Calculated properties

crystal & symmetry & case & functional & remark & result \\
\hline
gas-phase dissociative ionization e⁻ + SiH(OEt) → SiH + OEt⁺ (rearranged) + 2 e⁻ & - & - & PBE0-D3(BJ)//ωB97X-D3(BJ) & not checked against measurements & 0 K thermochemical threshold energy 10.81 eV \\
amorphous In-Ga oxide (In:Ga = 1:5) & - & In atom (with a share of the trapped electrons; neighbours O at 2.18, 2.18, 2.45 and 2.53 Å; nearest metal Ga at 2.67 Å; 3.57 Å from the defect) at interstitial H (charge -1; as a hydroxyl; nearest metals Ga at 2.5 Å, Ga at 2.5 Å, Ga at 2.7 Å, Ga at 3.0 Å and Ga at 3.1 Å) & HSE06 on r2SCAN geometries & such values missed their lab check, which had only other elements; a learned potential made the glass; metals trap two of the electrons, and in HSE06 such forms are almost never as stable as charge +1; includes a lasting rearrangement of the glass; the sign means little, as η is near 1 & C_Q(¹¹⁵In) -324 MHz; EFG asymmetry parameter η 0.91 \\
gas-phase reaction CH3CH2CH2CH2CH3 → CH3CH2CH2CH2 + CH3 & - & - & a collision-limit estimate on CCSD(T)//PBE0-D3(BJ) with Lindemann falloff & not checked against measurements & log10 of the upper-bound rate coefficient in s⁻¹ (300 °C, 100 Pa N₂ buffer gas) -14.1 \\
gas-phase dissociative electron attachment e⁻ + HfMeCl2 → HfMeCl + Cl⁻ & - & - & CCSD(T)//ωB97X-D3(BJ) & not checked against measurements; spin-contaminated & 0 K thermochemical threshold energy 1.68 eV \\
bcc Mo(110) / 3 atomic planes of Ta-terminated rock-salt TaN(111) / bcc W(110) junction & - & layers given from bottom to top, coincidence supercell of 6:5:6 surface cells, strain ≤ 1.1%, close-packed directions rotated by 19° then 19° from one crystal to the next & DFT-PBEsol & the same calculation in r2SCAN missed its lab check; an idealized interface & Dupré work of adhesion WA between TaN and the Mo beneath it 5.35 J m-2; adhesion strength as work of adhesion, TaN to overlying W 5.63 J m-2 \\
a regular O atom near the interface of amorphous Al2O3 on amorphous InGa3Zn2O8 & - & 1.6 Å into the amorphous InGa3Zn2O8 from interface 2, total charge +1, reaction: O-H → H on another O, sought towards the channel's middle & hybrid DFT (HSE06) & one path at one site in one model; not checked against measurements & forward activation energy 0.60 eV \\
gas-phase reaction [Al(NHtBu)3]2 → 2 Al(NHtBu)3 & - & - & a collision-limit estimate on ωB97M(2)//PBE0-D3(BJ) & not checked against measurements & log10(k∞,max/s⁻¹) at 200 °C -2.6; log10(k∞,max/s⁻¹) at 300 °C 1.6; log10(k∞,max/s⁻¹) at 400 °C 4.5 \\
gas-phase silyl group transfer between NbI₅ and SiH₄ producing Nb(SiH₃)I₄ and HI & - & - & PW6B95-D3(BJ)//ωB97X-D3(BJ) & not checked against measurements; the saddle lies below the separated products & ΔH‡(298 K) relative to separated reactants on the singlet surface 81.1 kJ mol⁻¹ \\
4H-SiC & - & oxygen-for-carbon substitution (O_C), Wyckoff 2b site with 4 Si neighbours, mean distance 1.88 Å, under the most favourable growth conditions, Δμ_O = -4.53 eV and Δμ_C = -0.59 eV relative to the elemental phases & r2SCAN with HSE06 band edges & not checked against measurements & formation energy at the VBM for charge state +2 -0.53 eV; formation energy at the VBM for charge state +1 1.63 eV; formation energy at the VBM for charge state 0 4.27 eV; formation energy with the Fermi level at midgap 2.61 eV \\
gas-phase reaction WCl5(NCO) → WCl5 + NCO & - & - & PBE0-D3(BJ) & - & r(W-N), leaving ligand, reactant geometry 1.925 Å; total bond order to the leaving ligand (Wiberg-Mayer analysis) 0.93; relaxed force constant of the bond that breaks 367 N/m; q_Bader(leaving ligand) in the reactant -0.45 e; electronic dissociation energy to unrelaxed fragments 368 kJ mol⁻¹ \\
zinc blende GaN with In on 50% of the cation sites & - & stress-free, one quasi-random Ga24In24N48 cell & DFT (r2SCAN) & not checked against measurements & total energy relative to the wurtzite structure 14.8 meV per formula unit \\
unsupported 6-cation-layer (010) slab cleaved from ferroelectric o-HfO₂ (Pca21) & - & polar c direction, relaxed lateral lattice parameters, as-cut area basis, both faces bare & HSE06 on r2SCAN+rVV10 geometries & this method missed its lab check; the k-mesh can miss a band edge & ionisation energy I from bulk Ev (mean of top and bottom faces) 8.70 eV \\
amorphous In-Ga-Zn-O (In:Ga:Zn = 2:2:1) & - & O atom (bonded to 3 In and 1 Ga; 3.86 Å from the defect) at interstitial H (charge -1; as a hydroxyl; nearest metals Ga at 2.4 Å, In at 2.6 Å, In at 2.7 Å, In at 3.2 Å and In at 3.2 Å) & DFT (r2SCAN) & such values missed their lab check; a learned potential made the glass; metals trap two of the electrons, and in HSE06 such forms are almost never as stable as charge +1; includes a lasting rearrangement of the glass & ¹⁷O quadrupolar coupling constant C_Q 2.78 MHz; EFG asymmetry parameter η 0.59 \\
gas-phase reaction Al(NEtMe)3 → Al(NHMe)(NEtMe)2 + C2H4 & - & - & ωB97M(2)//PBE0-D3(BJ) & not checked against measurements & enthalpy change of the reaction at 298 K 78.3 kJ mol⁻¹ \\
gaseous Nb(NMe2)5⁺ & - & doublet, cation of: pentakis(dimethylamido)niobium & ωB97X-D3(BJ) & - & zero-point energy 11.217 eV \\
ordered Hf₀.₅Zr₀.₅O₂ & No. 7 & tantalum-for-hafnium substitution (Ta_Hf), polar orthorhombic phase, Hf and Zr in alternate (001) planes, charge +1, atom: O with 1 Ta at 1.93 Å, 1 Hf at 2.22 Å and 1 Zr at 2.27 Å, 1.9 Å from the defect & DFT (r2SCAN) & - & ground-state Bader charge of O -1.26 e; shift in the QTAIM atomic charge of O from its value in the defect-free crystal 0.06 e \\